* nickel gallium sulfide [C2/m]: rVV10 shortest bond length from S to its first coordination sphere 2.247 Å, d_max from S to its first coordination shell 2.433 Å
* Pt3TeS2Se3 [Cm]: r²SCAN+D3(BJ) shortest bond length from S to its first coordination sphere 2.388 Å, d_max from S to its first coordination shell 2.450 Å
* ordered In0.5Al0.25Ga0.25S [Cm]: r2SCAN shortest bond length from S to its first coordination sphere 2.225 Å, d_max from S to its first coordination shell 2.309 Å
* Cu2Te2S [C2/m]: r2SCAN shortest bond length from S to its first coordination sphere 2.262 Å, d_max from S to its first coordination shell 2.525 Å
* Cd3Zn3S2Te4 [Cm]: HSE06 shortest bond length from S to its first coordination sphere 2.383 Å, d_max from S to its first coordination shell 2.656 Å
* ordered Hg0.5Zn0.5S0.25Te0.75 [Pm]: r2SCAN shortest bond length from S to its first coordination sphere 2.415 Å, d_max from S to its first coordination shell 2.603 Å
* ordered AgInSe0.5S1.5 [C2]: HSE06 shortest bond length from S to its first coordination sphere 2.480 Å, d_max from S to its first coordination shell 2.585 Å
* LaAuSO2 [P2_1]: HSE06 shortest bond length from S to its first coordination sphere 2.312 Å, d_max from S to its first coordination shell 2.312 Å
* LiCd2GaS4 [I-42m], -1.5% isotropic strain within the (001) plane: HSE06 (remark: doubtful: two programs disagree under PBEsol) shortest bond length from S to its first coordination sphere 2.289 Å
* Pb4Se2STe [Cm]: HSE06 shortest bond length from S to its first coordination sphere 2.971 Å, d_max from S to its first coordination shell 3.071 Å
* HfZrS3Se [Pm]: HSE06+D3 shortest bond length from S to its first coordination sphere 2.526 Å, d_max from S to its first coordination shell 2.561 Å
* La3Tl3S3TeSe2 [Cm]: r2SCAN shortest bond length from S to its first coordination sphere 2.855 Å, d_max from S to its first coordination shell 2.898 Å
* ordered Mg0.5Cd0.5S0.25Te0.75 [Cm]: r2SCAN shortest bond length from S to its first coordination sphere 2.541 Å, d_max from S to its first coordination shell 2.599 Å
* Sb4O2S2TeSe [Cm]: r²SCAN+D3(BJ) shortest bond length from S to its first coordination sphere 2.428 Å, d_max from S to its first coordination shell 2.436 Å
* Sb2AsS2 [C2/m]: r²SCAN+D3(BJ) shortest bond length from S to its first coordination sphere 2.437 Å, d_max from S to its first coordination shell 2.710 Å
* ordered Mg0.5Cd0.5Te0.5S0.5 [Pm]: HSE06 shortest bond length from S to its first coordination sphere 2.458 Å, d_max from S to its first coordination shell 2.696 Å
* Y6C3Se2S [C2/m]: r2SCAN shortest bond length from S to its first coordination sphere 2.861 Å, d_max from S to its first coordination shell 2.873 Å
* SiSSe [C2/m]: HSE06+D3 shortest bond length from S to its first coordination sphere 2.130 Å, d_max from S to its first coordination shell 2.130 Å
* Cd4S3Te [Cm]: HSE06 shortest bond length from S to its first coordination sphere 2.543 Å, d_max from S to its first coordination shell 2.609 Å
* Sc3Se2S2 [C2/m]: r2SCAN shortest bond length from S to its first coordination sphere 2.615 Å, d_max from S to its first coordination shell 2.628 Å
* ordered Al2S2Te0.5Se0.5 [Cm]: r²SCAN+D3(BJ) shortest bond length from S to its first coordination sphere 2.218 Å, d_max from S to its first coordination shell 2.387 Å